formula & space group & system & theory & remark & result \\
\hline
the gas-phase reaction NiI → Ni + I & - & - & a collision-limit estimate on ωB97M(2)//PBE0-D3(BJ) & not checked against measurements; spin-orbit coupling is treated only roughly; a ground state's spin is unsure & log10 of the upper limit to the high-pressure-limit rate constant (s⁻¹) at 200 °C -18.9; log10 of the upper limit to the high-pressure-limit rate constant (s⁻¹) at 300 °C -13.1; log10 of the upper limit to the high-pressure-limit rate constant (s⁻¹) at 400 °C -8.9 \\
In-Ga-Zn oxide (amorphous, 10:1:1 metal atomic ratio) & - & O atom (bonded to 4 In at 2.02 to 2.63 Å), defect-free, quenched sample 3 & r2SCAN with semicore states & such values missed their lab check; a learned potential made the glass & C_Q (e²qQ/h) of ¹⁷O 3.32 MHz \\
4H-silicon carbide & - & oxygen-on-carbon substitution, 4H polytype, charge +1, spin 1/2, on the hexagonal site of C, about Cs symmetry, nucleus: C with 4 Si at 1.88 to 1.89 Å, 4.59 Å from the atom with the most spin & HSE06 hybrid DFT & - & ¹³C isotropic hyperfine parameter a_iso 17.0 MHz; axial component b of the carbon-13 hyperfine tensor (A∥ = a + 2b) 1.62 MHz; ∫(ρ↑ − ρ↓) dV over the atom's Voronoi cell 0.017 electrons; s-orbital spin population in the atom's PAW sphere 0.003 electrons; p-orbital spin population in the atom's PAW sphere 0.008 electrons \\
an isolated pair of neutral H and Ir atoms & - & lowest electronic state found, relative to the separate atoms & scalar-relativistic ωB97M-V & not checked against measurements & interatomic potential at 0.07 Å 8346.4 eV; interatomic potential at 0.1 Å 4750.0 eV; interatomic potential at 0.125 Å 3247.7 eV; interatomic potential at 0.15 Å 2320.9 eV; interatomic potential at 0.2 Å 1287.3 eV; interatomic potential at 0.25 Å 783.0 eV \\
single Bi adatom on free-standing monolayer h-BN with a six-atom ring vacancy & - & where it lands, in a periodic sheet of 66 atoms & r2SCAN+rVV10 & - & HOMO energy relative to the vacuum level on the atom's side -5.03 eV; E_LUMO vs. vacuum level on the side with the atom -3.57 eV \\
the gas-phase dissociative electron attachment e⁻ + Sn(OH)(OiPr) → Sn(OH) + OiPr⁻ & - & - & PBE0-D3(BJ)//ωB97X-D3(BJ) & not checked against measurements & 0 K thermochemical limit for the reaction 1.81 eV \\
quartz (silicon dioxide) & P3221, trigonal & carbon-on-silicon substitution next to a magnesium-on-silicon substitution, charge -1, spin 1/2, about C1 symmetry, nucleus: Mg with 4 O at 1.87 to 2.00 Å, part of the defect, 3.67 Å from the atom with the most spin & DD-PBE0 on HSE06 geometries & the isotropic part lacks core polarization & isotropic hyperfine constant a(²⁵Mg) 0.05 MHz; b(²⁵Mg) = (A∥ − a)/2 -0.10 MHz \\
cobalt disilicide (CoSi2) & Fm-3m, cubic & Sn in solid solution, rich limits set by the pure elements or spontaneous vacancies, ignoring other compounds & RPBE on r2SCAN geometries & the same calculation in r2SCAN missed its lab check; this route is in doubt & equilibrium activation energy for diffusion by the Si vacancy mechanism, relative to its most stable site (Co-rich limit) 2.48 eV; activation energy for Si-vacancy-mediated diffusion at equilibrium under Si-rich conditions, referenced to the most stable site 3.09 eV \\
ZrO2 (Pca2₁) doped with Ti at 6.25% of the cation sublattice & - & (111) film at -2% biaxial strain, one quasi-random Zr30Ti2O64 cell, uniform polarization reversal with the polar and spacer layers swapping roles & HSE06 on r2SCAN+rVV10 geometries & - & calculated band gap (at the transition state) 4.7 eV \\
polar orthorhombic (Pca21) ZrO2 with Y on 6.25% of the cation sites and compensating vacancies on 1.56% of the O sites & - & (111) film at +1% biaxial strain, one quasi-random Zr30Y2O63 cell, lowest unconstrained path found for polarization reversal in 32 formula units & DFT (PBEsol) & not checked against measurements & polarization reversal barrier 20.9 meV per formula unit \\
amorphous In-Zn oxide (In:Zn = 1:3) & - & In atom (bonded to 6 O; to 5 O without the defect; 3.05 Å from the defect) at an O vacancy holding one H (charge -1; as H on metal; the missing O was bonded to 3 In and 1 Zn; nearest metals In at 1.7 Å, Zn at 2.0 Å, Zn at 2.2 Å, Zn at 2.7 Å and Zn at 3.0 Å) & r2SCAN meta-GGA & not checked against measurements; a learned potential made the glass; it may ionize in a larger cell; metals trap two of the electrons, and in HSE06 such forms are almost never as stable as charge +1; without the cell's charged background, about 0.2 eV higher per unit of positive charge; with the core hole its sign may differ & initial-state In 1s core-level binding energy shift relative to the In average in the defect-free film 0.26 eV; initial-state In 1s core-level binding energy shift relative to the same atom in the defect-free structure -0.06 eV \\
pristine TiN(100) & - & reaction Mo(MeCp)(CO)2(NO) → O* + C8H7MoNO2* (Mo(MeCp)(CO)2(NO) = dicarbonyl(methylcyclopentadienyl)(nitrosyl)molybdenum) at a full inhibitor layer of acetylacetone (enol) (bound by Hacac → C5H7O2* + ½ H2; 3.4 per nm²), 1.78 nm² cell & r2SCAN+rVV10 & not checked against measurements & saddle-point energy relative to the isolated reactants 1.27 eV; transition-state destabilization by the inhibitor (positive if raised), inhibited minus uninhibited surface at their respective best sites 3.78 eV \\
Si_3≡Si• near SiO2 on Si0.75Ge0.25(001) strained to the Si lattice & - & 0.8 Å into the Si0.75Ge0.25 from interface 2, total charge 0, reaction: Si• + NH3 → Si-NH2 + H & r2SCAN meta-GGA & one path at one site in one model; the bonds that change differ from those named; the released atom ends up bonded, not free; not checked against measurements & saddle-point energy relative to the neutral dangling bond and NH3 at infinite separation 1.16 eV \\
a-Si2N2O with NH2, OH and NH surface densities of 1.7, 3.4 and 3.4 nm⁻² & - & HfCl4 adsorbed on a full inhibitor layer of (dimethylamino)trimethylsilane (bound by SiMe3(NMe2) + H* → SiC3H9* + C2H7N; 2.5 per nm²), 1.18 nm² cell, gas at 10 Pa & transition-state theory on rev-vdW-DF2//r2SCAN+rVV10 & not checked against measurements; one patch of a glass that a learned potential made; the slab has a lower form; with estimated vibrations & log10(θ) at adsorption-desorption equilibrium for the intact molecule, 250 °C, reactions ignored -12.2 \\
bare Ru(0001) & - & tetrakis(dimethylamido)hafnium adsorbed on a full inhibitor layer of trichloro(propyl)silane (bound by Si(nPr)Cl3 → SiC3H7Cl* + 2 Cl*; 1.3 per nm²), 1.57 nm² cell, gas at 10 Pa & transition-state theory on r2SCAN+rVV10 & not checked against measurements; the inhibitors move aside, over an unknown barrier; with estimated vibrations & log10(θ) at adsorption-desorption equilibrium for the intact molecule, 250 °C, reactions ignored -1.1 \\
gas-phase reaction Y(iBu)3 → YH(iBu)2 + Me2C=CH2 & - & - & transition-state theory on CCSD(T)//PBE0-D3(BJ) & not checked against measurements; the saddle lies below the separated products & log10 of the high-pressure-limit unimolecular rate constant k∞ in s⁻¹ at 200 °C 5.9; log10 of the high-pressure-limit unimolecular rate constant k∞ in s⁻¹ at 300 °C 7.2; log10 of the high-pressure-limit unimolecular rate constant k∞ in s⁻¹ at 400 °C 8.1 \\